Computed values

crystal; symmetry; case; functional; remark; theoretical band gap energy E_g of the photodiode material [eV]
Ga2 N4 Sr3; Pnna, No. 52; -; HSE06, with r2SCAN's spin-orbit correction; -; 2.76
Ga2 S5 Sr2; Pbca, No. 61; wavelength: 213, thickness: 2000, diameter: 80, bias: 5, gap: HSE06, bands: semilocal; HSE06, with r2SCAN's spin-orbit correction; -; 3.76
Cs1 Mg4 P1 Sb2; P4/mmm, No. 123; wavelength: 355, thickness: 2000, diameter: 80, bias: 5, gap: HSE06, bands: semilocal, electron mobility: 200; HSE06, with r2SCAN's spin-orbit correction; with an input set by hand; 1.19
Ga3 In1 Se4; P63mc, No. 186; -; HSE06, with r2SCAN's spin-orbit correction; -; 1.53
Ge1 Pb1 S3; P21/c, No. 14; -; HSE06, with r2SCAN's spin-orbit correction; -; 2.65
α-Al2O3; R-3c; wavelength: 193, thickness: 2000, diameter: 80, bias: 5, gap: HSE06, bands: semilocal, hole mobility: 3; HSE06, without spin-orbit coupling; with an input set by hand; 8.10
Cd4 S5 Zn1; R3m, No. 160; -; HSE06, with r2SCAN's spin-orbit correction; -; 2.26
Bi1 Cu1 Mg30 O32; P4/mmm, No. 123; -; HSE06, with r2SCAN's spin-orbit correction; -; 3.20
Ba2 Ge2 O1 S6 Zn1; P-421m, No. 113; -; HSE06, with r2SCAN's spin-orbit correction; -; 3.35
Br6 La1 Na1 Sr1; P3, No. 143; wavelength: 193, thickness: 1000, diameter: 30, bias: 2, gap: HSE06, bands: hse06; HSE06, with r2SCAN's spin-orbit correction; -; 4.97
sulvanite Cu3NbSe4; -; -; HSE06, with r2SCAN's spin-orbit correction; -; 2.15
O3 Sr1 Zr1; Pnma, No. 62; -; HSE06, with r2SCAN's spin-orbit correction; -; 5.30